DFT results

Calculations on tetragonal Fe4Pt3Ni (space group #123) with PBEsol yield a density of states within about 0.4 eV of the Fermi energy of 0.821 states/eV per atom, a degree of spin polarisation around EF of -38.16 % and a largest local magnetic moment (spin contribution) of 2.865 μB.
With optB88-vdW, we obtain for the (11-20) surface plane of rhombohedral Ga4AlN2P3 (space group #160) (7.2 Å thick film) an IP of 5.65 eV.
With HSE06, we obtain for the (311) surface plane of β1-Ni3Si (7.3 Å thick film) a computed bandgap energy of 0.00 eV. Experimentally, bulk Ni3Si (Pm-3m) has a band gap of 0 eV (metallic, no gap).
With PET-MAD-S 1.6+D3(BJ) (machine-learned potential), we obtain for cubic K2SCl6 (space group #225) an isotropic shear modulus μ (Hill approximation) of 14.47 GPa, an aggregate Young's modulus Y (VRH) of 35.13 GPa, a C11 of 33.92 GPa, a C12 of 13.72 GPa, a C44 of 18.42 GPa and a Poisson's ratio (Voigt–Reuss–Hill average) of 0.214.
With HSE06, we obtain for the neutral cobalt self-interstitial in half-Heusler NbCoGe (supercell of 48 atoms) (remark: doubtful: the moment doesn't fit the electron count, so bands are partly filled on this k-mesh) a computed widest band gap in the vicinity of the Fermi level of 1.186 eV, a computed E_gap (HOMO-LUMO) of 0.000 eV, a total spin moment ms of the cell of 2.25 μB and a largest local magnetic moment (spin contribution) of 1.720 μB.
Calculations on hexagonal YAuSi (space group #189) with HSE12 yield a computed bandgap energy of 0.00 eV.
With HSE12s, we obtain for the (110) surface plane of cubic MgLa2Al (space group #225) (10.8 Å thick film) a computed bandgap energy of 0.00 eV.
With HSE06, we obtain for tetragonal Ti4In2C (space group #141) (remark: doubtful: it includes the strain energy of another functional's geometry) a ΔHf of -0.50 eV atom⁻¹.